compound  space group  system  functional  remark  result
W(110)/monoclinic HfO2(010)/W(110) heterostructure with 5.6 added O atoms per nm² and Al replacing one Hf atom  -  interface 2, m-HfO2 side, 10.6 Å from the electrode's surface plane, site bonded to 7 O, 9.4×10¹³ /cm²  LAK  one site in one model; includes a wider rearrangement of the stack; not checked against measurements  formation energy at the electrode's Fermi level, against fcc Al and hcp Hf 2.34 eV
dissociative electron attachment to gas-phase SiI yielding I⁻ and Si  -  -  CCSD(T)//ωB97X-D3(BJ)  not checked against measurements  thermochemical threshold at 0 K 0.01 eV
α-cristobalite SiO2(101) with 4.9 single silanols per nm²  -  band of the Si-O stretch of OH bonded to Si (mixed with the motion of the slab's own bonds; bend of OH bonded to Si; one mode per cell) at the reacting site before the step O-HfCl3* + N2H4 → O-HfCl2(NHNH2)* + HCl (earlier: HfCl4 binds at O-H and loses Cl as HCl), 1.6 nm² cell  rev-vdW-DF2  -  mean length of the bonds involved in the stretch 1.633 Å
dissociation of adsorbed Ta(C2H5)I4 into adsorbed TaI4 and C2H5 on the Al-terminated Al3Ta(110) surface  -  -  RPBE//rev-vdW-DF2  -  forward activation barrier from the adsorbed reactant 0.23 eV
reaction intermediate of NbCl5 + AlI3 → NbCl4I + AlClI2 (ligand exchange, gas phase)  -  singlet, both breaking and forming bonds present  ωB97X-D3(BJ)  -  Nb–Cl distance (bond broken in the reaction) 2.60 Å; Mayer bond order of the Nb–Cl bond broken in the reaction 0.56; Al–I distance (bond broken in the reaction) 2.58 Å; Mayer bond order of the Al–I bond broken in the reaction 0.70; niobium–iodine distance for the bond that the reaction forms 2.88 Å; Mayer bond index of the Nb-I bond that the reaction creates 0.71
clean (0001) surface of ruthenium  -  reaction [CH3O3S]* + Ru(EtCp)2 → EtCp* + [CH3O3S]Ru(EtCp)* (Ru(EtCp)2 = bis(ethylcyclopentadienyl)ruthenium) at a full inhibitor layer of methanesulfonic acid (bound by MeSO3H → CH3SO3* + ½ H2; 5.7 per nm²), less one molecule per cell,, 1.57 nm² slab cell, gas phase at 10 Pa  transition-state theory on rev-vdW-DF2//r2SCAN+rVV10  not checked against measurements; from a constrained structure, not a true saddle; with estimated vibrations  common logarithm of the forward reaction rate coefficient (per second, from the adsorbed state) at 250 °C -56.4
tetragonal Al2Cu  I4/mcm  vacancy-mediated Ta diffusion, Al-substitutional, in a pair with V_Al, rich limits at Δμ_i = 0 or zero vacancy formation energy, whichever is reached first, without other compounds  optB86b-vdW on r2SCAN geometries  the same calculation in r2SCAN missed its lab check; diffusion in real samples may be far faster  E_a for diffusion, equilibrium c_v, Cu-rich 1.88 eV; E_a for diffusion, equilibrium c_v, Al-rich 2.12 eV
amorphous Ga-Zn oxide (Ga:Zn = 2:1)  -  Zn atom (bonded to 5 O; 3.71 Å from the defect) at an O vacancy holding one H (charge +1; as H on metal; the missing O was bonded to 2 Ga and 1 Zn; nearest metals Ga at 1.8 Å, Zn at 2.2 Å, Ga at 2.8 Å, Ga at 3.1 Å and Ga at 3.3 Å)  LAK on r2SCAN geometries  such values missed their lab check; a learned potential made the glass  nuclear quadrupole coupling constant C_Q of ⁶⁷Zn 22.6 MHz
D019 Ni3Sn  -  -  RPBE + Boltzmann transport  the same calculation in r2SCAN missed its lab check  electron mean free path λ along a at 295 K, from the ρλ product and the phonon-limited resistivity 10.6 nm; phonon-limited electron mean free path at 295 K along the c axis, calculated as ρλ divided by the phonon-limited resistivity 10.1 nm; current-weighted average electronic mean free path in the a direction at 295 K 11.6 nm; c-axis electron mean free path at 295 K (current-weighted average) 11.3 nm
wurtzite AlN with Er on 16.7% of the cation sites  -  stress-free, one quasi-random Al40Er8N48 cell, lowest unconstrained path found for polarization reversal in 48 formula units  r2SCAN+rVV10  not checked against measurements  polarization switching barrier 67.9 meV per formula unit
amorphous InGaZnO4 of low density (5.24 g/cm³)  -  In atom (neighbours O at 2.06, 2.10, 2.13, 2.18 and 2.29 Å; H at 2.18 Å; nearest metal Zn at 3.16 Å; 2.18 Å from the defect) at interstitial H (charge 0; as H on metal; nearest metals Zn at 1.7 Å, In at 2.2 Å, Zn at 2.5 Å, Ga at 2.8 Å and In at 3.1 Å)  LAK on r2SCAN geometries  a learned potential made the glass; the structure isn't a minimum in HSE06; the isotropic part lacks core polarization; this form is never the stable one in HSE06  ¹¹⁵In hyperfine tensor average (A_xx + A_yy + A_zz)/3 -103 MHz; smallest-magnitude eigenvalue of the In-115 hyperfine matrix -87.0 MHz; middle eigenvalue of the In-115 hyperfine matrix (ordered by magnitude) -110 MHz; principal ¹¹⁵In hyperfine coupling constant of greatest magnitude -114 MHz
interstitial H in a heterostructure of amorphous Al2O3 between TiN(001) electrodes carrying 5.2 extra O per square nanometre  -  2.5 Å from the outermost atomic plane of the electrode at interface 1, 8.6×10¹³ cm⁻²  r2SCAN meta-GGA  one site in one model  electrons donated by the defect to the electrode (Bader) 0.34; H–O bond length, the shortest bond of the H atom 1 Å; q_B(H), the net Bader charge 0.62 e
amorphous In-Ga-Zn-O (In:Ga:Zn = 4:2:3)  -  O atom (neighbours In at 2.12 Å (which has 6 O), In at 2.14 Å (6 O), In at 2.18 Å (6 O); 2.84 Å from the defect) at an O vacancy (charge +1; the missing O was bonded to 2 In and 1 Ga; nearest metals Ga at 1.7 Å, In at 2.0 Å, In at 2.1 Å, In at 3.1 Å and Ga at 3.2 Å)  HSE06 on r2SCAN geometries  a learned potential made the glass; this form is never the stable one in HSE06  s-projected atomic spin population (PAW sphere) 0.006 electrons; atomic p spin population (PAW sphere) 0.044 electrons
gas-phase activation of NH3 by Rh(acac)(CO) to give the oxidative-addition product RhH(acac)(NH2)(CO)  -  acac: acetylacetonate  PBE0-D3(BJ)//ωB97X-D3(BJ)  the same calculation in ωB97M-V missed its lab check on transition metals' reaction enthalpies; a species has a lower, rearranged form  enthalpy change from reactants to products at 298 K -33.6 kJ mol⁻¹
SrTiO3 with the perovskite structure  -  (111) film clamped to the lattice of SrRuO3, space group R3c, pseudocubic axes a ≤ b ≤ c  DFT (PBEsol)  not checked against measurements  unit-cell edge length a 3.895 Å; lattice parameter b 3.895 Å; unit-cell dimension c 3.895 Å; cell volume per formula unit 59.10 Å^3; mean octahedron–anion–octahedron bond angle 170.3 deg; largest cell-angle deviation Δθ_max from 90° 0.1 deg
polar o-ZrO2 with 6.25% of the cations replaced by Al and 1.56% of the O sites left vacant as compensation  -  (001) epitaxial film, +2% biaxial strain, alloy modeled by one Zr30Al2O63 SQS  r2SCAN+rVV10  not checked against measurements; the polar phase is strongly distorted  theoretical band-gap energy (counting any defect levels) 3.9 eV